DFT results

With PBEsol, we obtain for MgCdS₂ in P3m1 a calculated density of 3.523 g cm⁻³, an average nearest-neighbor distance of 2.469 Å, an a-axis length of 4.076 Å, a c of 6.578 Å and an average distance from the Mg site to its 4 nearest neighbors of 2.458 Å.

Calculations on Mo3Cu in Pm-3m with PBEsol yield a calculated density of 10.19 g cm⁻³, an average nearest-neighbor distance of 2.725 Å, an a-axis length of 3.854 Å and an average distance from the Cu site to its 12 nearest neighbors of 2.725 Å.

Calculations on LiInSe₂ (lithium indium selenide) in R-3m with PBEsol yield a calculated density of 5.502 g cm⁻³, an average nearest-neighbor distance of 2.758 Å, an a-axis length of 3.897 Å, a c of 19.26 Å and an average distance from the Li site to its 6 nearest neighbors of 2.775 Å. Experiment gives LiInSe2 (orthorhombic, Pna21) a density of 4.47 g/cm³.

With PBEsol, we obtain for antifluorite sodium selenide (+3% axial strain in the [001] direction) a calculated density of 2.633 g cm⁻³, an average nearest-neighbor distance of 2.948 Å, a smallest first-neighbour distance of sodium of 2.948 Å, a distance from Na to its farthest first-shell neighbor of 2.948 Å and a mean strain normal to the load axis of -0.712 %. When unstrained Na2Se (CaF2 type, Fm-3m) is measured, the density is 2.58 g/cm³.

Calculations on HgNa₂I₄ in P-42m with r2SCAN yield a calculated density of 4.101 g cm⁻³, an average nearest-neighbor distance of 2.920 Å, an a-axis length of 7.712 Å, a c of 5.135 Å and an average distance from the Na site to its 4 nearest neighbors of 3.080 Å.

Calculations on Al₂Nb in P6/mmm with r2SCAN yield a calculated density of 5.026 g cm⁻³, an average nearest-neighbor distance of 2.656 Å, an a-axis length of 4.462 Å, a c of 2.815 Å and an average distance from the Al site to its 3 nearest neighbors of 2.576 Å.

With PBEsol, we obtain for B1 calcium telluride a calculated density of 4.455 g cm⁻³, an average nearest-neighbor distance of 3.150 Å, an a-axis length of 6.299 Å and an average distance from the Ca site to its 6 nearest neighbors of 3.150 Å. In experiments on it, the density is 4.33 g/cm³ (B1) and a = 6.345 Å (rocksalt).

With PBEsol, we obtain for VZr₃ in Fm-3m a calculated density of 6.780 g cm⁻³, an average nearest-neighbor distance of 2.956 Å, an a-axis length of 6.826 Å, an average nearest-neighbor distance around V (CN = 8) of 2.956 Å and an average nearest-neighbor distance around Zr (CN = 8) of 2.956 Å.

With PBEsol, we obtain for MoB (molybdenum monoboride) in P-6m2 a calculated density of 7.958 g cm⁻³, an average nearest-neighbor distance of 2.258 Å, an a-axis length of 2.938 Å, a c of 2.979 Å and an average distance from the B site to its 6 nearest neighbors of 2.258 Å. As measured, MoB (phase not stated) has a density of 8.8 g/cm³ (X-ray).

With PBEsol, we obtain for GaAlScN₃ in P3m1 a calculated density of 5.272 g cm⁻³, an average nearest-neighbor distance of 2.106 Å, an a-axis length of 3.022 Å, a c of 7.315 Å and an average distance from the Al site to its 6 nearest neighbors of 2.081 Å.

With PBEsol, we obtain for half-Heusler lithium zinc arsenide in F-43m (under biaxial strain of -3% in the (001) plane) a calculated density of 5.006 g cm⁻³, an average nearest-neighbor distance of 2.514 Å, a smallest first-neighbour distance of arsenic of 2.514 Å, a distance from As to its farthest first-shell neighbor of 2.514 Å and an εzz (z normal to the (001) plane) of 2.015 %. In the lab, unstrained LiZnAs (zincblende, F-43m) shows a density of 4.58 g/cm³.

With PBEsol, we obtain for Al₃GaAs₄ in P-43m a calculated density of 4.066 g cm⁻³, an average nearest-neighbor distance of 2.461 Å, an a-axis length of 5.687 Å and an average distance from the Ga site to its 4 nearest neighbors of 2.470 Å.

With PBEsol, we obtain for RuCuNb2 in P4/mmm a calculated density of 9.607 g cm⁻³, an average nearest-neighbor distance of 2.708 Å, an a-axis length of 2.962 Å, a c of 6.902 Å and an average distance from the Nb site to its 14 nearest neighbors of 2.890 Å.

With PBEsol, we obtain for zinc-blende boron phosphide in F-43m (under biaxial strain of +1.5% in the (110) plane) a calculated density of 2.927 g cm⁻³, an average nearest-neighbor distance of 1.967 Å, a smallest first-neighbour distance of phosphorus of 1.967 Å, a distance from P to its farthest first-shell neighbor of 1.983 Å and an εzz (z normal to the (110) plane) of -0.363 %. When unstrained BP (cubic, F-43m) is measured, the density is 2.97 g/cm³ (theoretical density).

Calculations on YTlTe₂ in R-3m with PBEsol yield a calculated density of 6.911 g cm⁻³, an average nearest-neighbor distance of 3.143 Å, an a-axis length of 4.360 Å, a c of 24.02 Å and an average distance from the Y site to its 6 nearest neighbors of 3.065 Å. As measured, it has a density of 6.49 g/cm³ (α-NaFeO2 type, X-ray density) and a = 4.47, c = 24.32 Å (α-NaFeO2 type).

With PBEsol, we obtain for Al₈OsRu₃ in Immm a calculated density of 7.160 g cm⁻³, an average nearest-neighbor distance of 2.584 Å, an a-axis length of 4.428 Å, a unit-cell parameter b of 8.388 Å, a c of 8.856 Å and an average nearest-neighbor distance around Os (CN = 14) of 2.783 Å.

With PBEsol, we obtain for NiAs-type scandium monotelluride in P6₃/mmc a calculated density of 5.818 g cm⁻³, an average nearest-neighbor distance of 2.911 Å, an a-axis length of 4.053 Å, a c of 6.923 Å and an average distance from the Sc site to its 8 nearest neighbors of 3.048 Å. Experimentally, it has a density of 5.65 g/cm³ (hexagonal, 298 K) and a = 4.12, c = 6.748 Å (NiAs type).

Calculations on MoTaCS in P3m1 with PBEsol yield a calculated density of 10.60 g cm⁻³, an average nearest-neighbor distance of 2.287 Å, an a-axis length of 3.047 Å, a c of 6.255 Å and an average distance from the S site to its 6 nearest neighbors of 2.485 Å.

Calculations on ZnMg₃O₄ in Pm-3m (under biaxial strain of -2% in the (001) plane) with PBEsol yield a calculated density of 4.550 g cm⁻³, an average nearest-neighbor distance of 2.072 Å, a smallest first-neighbour distance of oxygen of 2.072 Å, a distance from O to its farthest first-shell neighbor of 2.149 Å and an εzz (z normal to the (001) plane) of 1.599 %.

Calculations on NaRbBr₂ in P4/mmm with PBEsol yield a calculated density of 3.243 g cm⁻³, an average nearest-neighbor distance of 3.248 Å, an average nearest-neighbor distance around Na (CN = 6) of 3.250 Å and an average nearest-neighbor distance around Rb (CN = 6) of 3.250 Å.

Calculations on beta-diplatinum silicide with PBEsol yield a calculated density of 16.11 g cm⁻³, an average nearest-neighbor distance of 2.422 Å, an a-axis length of 6.491 Å, a c of 3.543 Å and an avg. 1NN shell distance (Pt site) of 2.671 Å. Experimentally, Pt2Si (P-62m) has a density of 16.271 g/cm³ (β, Fe2P type, X-ray density) and a = 6.54, c = 3.606 Å (β, Fe2P type).

Calculations on TiWRuAg in P4mm with r2SCAN yield a calculated density of 11.50 g cm⁻³, an average nearest-neighbor distance of 2.673 Å, an a-axis length of 3.097 Å, a c of 6.634 Å and an average distance from the Ag site to its 14 nearest neighbors of 2.974 Å.

Calculations on Al2AsP in P-4m2 with PBEsol yield a calculated density of 3.065 g cm⁻³, an average nearest-neighbor distance of 2.400 Å, an average nearest-neighbor distance around As (CN = 4) of 2.442 Å and an average nearest-neighbor distance around P (CN = 4) of 2.386 Å.

Calculations on zinc-blende aluminum phosphide in F-43m (+1.6% axial strain in the [001] direction) with PBEsol yield a calculated density of 2.343 g cm⁻³, an average nearest-neighbor distance of 2.372 Å, a smallest first-neighbour distance of aluminum of 2.372 Å, a distance from Al to its farthest first-shell neighbor of 2.372 Å and a mean strain normal to the load axis of -0.532 %. Experimentally, unstrained AlP (cubic, F-43m) has a density of 2.4 g/cm³ (300 K).

With PBEsol, we obtain for half-Heusler TiCoSb in F-43m (-1.2% biaxial strain in the (001) plane) a calculated density of 7.837 g cm⁻³, an average nearest-neighbor distance of 2.506 Å, a smallest first-neighbour distance of antimony of 2.506 Å, a distance from Sb to its farthest first-shell neighbor of 2.506 Å and an εzz (z normal to the (001) plane) of 0.804 %.

With PBEsol, we obtain for Zn₃MgNa₄As₄ in I-42m a calculated density of 4.117 g cm⁻³, an average nearest-neighbor distance of 2.728 Å, an a-axis length of 5.906 Å, a c of 14.15 Å, an average nearest-neighbor distance around Mg (CN = 4) of 2.627 Å and an average nearest-neighbor distance around Zn (CN = 4) of 2.586 Å.

Calculations on Ti in Fm-3m with PBEsol yield a calculated density of 4.789 g cm⁻³, an average nearest-neighbor distance of 2.863 Å, an a-axis length of 4.049 Å and a shortest interatomic distance involving Ti of 2.863 Å. In the lab, Ti (fcc, Fm-3m) shows a = 4.116 Å (film, nanostructure, nanocrystalline, ECR plasma sputtered on NaCl, X-ray and electron diffraction). In the lab, Ti (α, hexagonal, P63/mmc) shows a density of 4.5 g/cm³.

Calculations on Sc₄Se₃N in Pm-3m with PBEsol yield a calculated density of 5.074 g cm⁻³, an average nearest-neighbor distance of 2.602 Å, an a-axis length of 5.204 Å, an average nearest-neighbor distance around Se (CN = 6) of 2.602 Å and an average nearest-neighbor distance around N (CN = 6) of 2.602 Å.

Calculations on Zn₄Te₃S in P-43m with PBEsol yield a calculated density of 5.487 g cm⁻³, an average nearest-neighbor distance of 2.471 Å, an a-axis length of 5.894 Å, an average nearest-neighbor distance around Te (CN = 4) of 2.612 Å and an average nearest-neighbor distance around S (CN = 4) of 2.386 Å.

With r2SCAN, we obtain for rhombohedral lanthanum gallate a calculated density of 7.204 g cm⁻³, an average nearest-neighbor distance of 2.068 Å, an a-axis length of 5.539 Å, a c of 13.36 Å and an average distance from the Ga site to its 6 nearest neighbors of 1.979 Å. When it is measured, a = 5.579, c = 13.54 Å (high-temperature, LaAlO3 type, high-temperature phase, hexagonal axes). When LaGaO3 (perovskite, Pnma) is measured, the density is 7.208 g/cm³ (from unit-cell volume).

With PBEsol, we obtain for Sc₂C (discandium carbide) in P-3m1 a calculated density of 3.215 g cm⁻³, an average nearest-neighbor distance of 2.257 Å, an a-axis length of 3.288 Å, a c of 5.625 Å and an average distance from the Sc site to its 3 nearest neighbors of 2.257 Å.

With PBEsol, we obtain for AuCu3-type Pt₃Y a calculated density of 16.69 g cm⁻³, an average nearest-neighbor distance of 2.873 Å, an a-axis length of 4.063 Å and an average distance from the Y site to its 12 nearest neighbors of 2.873 Å. In experiments on it, a = 4.075 Å (ordered Cu3Au type).